Simulation summary

Pd2Si (100) surface (P4/nmm), film thickness 9.3 Å
functional: PBEsol
density of electronic states g(E) within roughly 0.2 eV on either side of the Fermi level: 0.283 states/eV per atom

AlCo2Mo (110) surface (P4/mmm), film thickness 5.7 Å
functional: HSE06
density of electronic states g(E) within roughly 0.2 eV on either side of the Fermi level: 0.562 states/eV per atom

Pt3IrSb8 (0001) surface (R-3), film thickness 11.2 Å
functional: vdW-DF2
remark: doubtful
density of electronic states g(E) within roughly 0.2 eV on either side of the Fermi level: 0.501 states/eV per atom

Fe4Mn (0001) surface (R-3m), film thickness 12.1 Å
functional: r²SCAN
density of electronic states g(E) within roughly 0.2 eV on either side of the Fermi level: 0.870 states/eV per atom
spin polarization P close to the Fermi level: -74.35 %
maximum spin magnetic moment on a single atom: 3.428 μ_B

AlMo2C (11-20) surface (R3m), film thickness 9.0 Å
functional: HISS
density of electronic states g(E) within roughly 0.2 eV on either side of the Fermi level: 0.463 states/eV per atom

AgPd5, (010)-cut slab, ca. 12 Å thick, outermost palladium exchanged for platinum
functional: HSE06
density of electronic states g(E) within roughly 0.2 eV on either side of the Fermi level: 0.794 states/eV per atom

Ti4C3O (R-3m)
functional: r2SCAN+rVV10
density of electronic states g(E) within roughly 0.2 eV on either side of the Fermi level: 0.385 states/eV per atom

SnSc3O (100) surface (P4/mbm), film thickness 9.2 Å
functional: r2SCAN+rVV10
density of electronic states g(E) within roughly 0.2 eV on either side of the Fermi level: 1.086 states/eV per atom

Sn3Pd2Ca3 (010) surface (C2/m), film thickness 9.2 Å
functional: BEEF-vdW
density of electronic states g(E) within roughly 0.2 eV on either side of the Fermi level: 0.530 states/eV per atom

Au3Mn (0001) surface (P6_3/mmc), film thickness 9.4 Å
functional: PBEsol
remark: not the ground state; doubtful
density of electronic states g(E) within roughly 0.2 eV on either side of the Fermi level: 0.575 states/eV per atom
spin polarization P close to the Fermi level: -24.67 %

MoVNb2 (110) surface (Fm-3m), film thickness 6.7 Å
functional: GAM
density of electronic states g(E) within roughly 0.2 eV on either side of the Fermi level: 1.343 states/eV per atom

Zn2Ag6Au (C2/m)
functional: LDA
remark: doubtful
density of electronic states g(E) within roughly 0.2 eV on either side of the Fermi level: 0.239 states/eV per atom

Ni2Cr (I4/mmm)
functional: HSE06
density of electronic states g(E) within roughly 0.2 eV on either side of the Fermi level: 0.715 states/eV per atom
⟨vF⟩: 4.387 10⁵ m/s

ZrSc2O (100) surface (Cmmm), film thickness 9.5 Å
functional: HSE06
density of electronic states g(E) within roughly 0.2 eV on either side of the Fermi level: 0.687 states/eV per atom

NiMoB2 (110) surface (P2_1/m), film thickness 11.6 Å
functional: LDA
density of electronic states g(E) within roughly 0.2 eV on either side of the Fermi level: 0.446 states/eV per atom

NbYSi (P4/nmm)
functional: SOGGA
density of electronic states g(E) within roughly 0.2 eV on either side of the Fermi level: 1.039 states/eV per atom